First-principles data

crystal & symmetry & case & theory & result & expt. \\
\hline
molybdenum tantalum niobium carbide MoTaNbC$_{3}$ & I4mm, No. 107 & - & MACE-MPA-0 (machine-learned potential) & shear modulus (Hill average) 184.6 GPa; Young's modulus (Hill average) 470.8 GPa; elastic constant C11 609.9 GPa; elastic constant C12 303.6 GPa; elastic constant C13 175.2 GPa; elastic constant C33 618.0 GPa & - \\
cubic Li$_{2}$S & - & - & PBEsol on HSE06 bands with spin–orbit coupling & electron mobility at 300 K (mean over directions) 129.8 cm²/(V s) & - \\
cubic ZnS & - & +2.4% biaxial strain in the (001) plane & HSE06@PBE & calculated band gap 3.21 eV & unstrained ZnS (sphalerite, F-43m): band gap = 3.6 eV (at Γ) \\
gallium aluminum nitride GaAlN$_{2}$ & P4/mmm, No. 123 & +1.2% biaxial strain in the (001) plane & PET-OMat-S (machine-learned potential) & volume 9.2 Å³/atom & - \\